Simulation summary

Compound & Space group & System & Method & Remark & Result \\
\hline
NaLiSn$_4$Cl$_{10}$ & I422, No. 97 & pressurized to 2 GPa & r²SCAN & - & a 7.652 angstrom; unit-cell parameter c 13.13 angstrom; theoretical density 3.712 g/cc; nearest-neighbor distance averaged over all atoms 2.684 angstrom; shortest Li–neighbor distance in the first coordination shell 2.976 angstrom; distance from Li to its farthest first-shell neighbor 2.976 angstrom \\
Ni$_3$In$_2$Bi & P6/mmm, No. 191 & (0001) plane strained biaxially by +0.75% & r²SCAN & - & density of states within about 0.2 eV of the Fermi energy 0.686 states/eV per atom; E$_{strained}$ − E$_{unstrained}$ 1.235 meV/atom; mean in-plane stress (negative in compression) 1.602 GPa \\
MgZnGa & I4mm, No. 107 & - & RPA@r2SCAN & doubtful: it includes the strain energy of another functional's geometry & ΔH$_f$ -0.01 eV per atom \\
Mn$_3$FeCo$_2$Ni$_6$ & Pmm2, No. 25 & (001) plane strained biaxially by -2% & PBEsol+DMFT & - & highest long-lived on-site d-electron moment in the paramagnetic (PM) phase 3.008 Bohr magnetons; largest instantaneous d-electron local moment 3.307 Bohr magnetons \\
Sn$_3$As$_2$Se$_3$Te$_3$ & C2/m, No. 12 & - & MACE-MPA-0 (machine-learned potential) & - & ΔH$_f$ -0.14 eV per atom \\
InAl5P6 & C222 & - & r²SCAN & - & ΔH$_f$ -0.68 eV per atom \\
TiRu$_4$Al$_3$ & P4/mmm, No. 123 & - & r²SCAN & doubtful: the average over energy may be far from the value at the Fermi level itself, and can even change the other way & density of states within about 0.4 eV of the Fermi energy 0.692 states/eV per atom \\
BaEuIrZn$_6$ & P3m1, No. 156 & at the lattice parameters of BaCaIrZn$_6$ & HISS & - & magnetic moment 0.81 Bohr magnetons per atom \\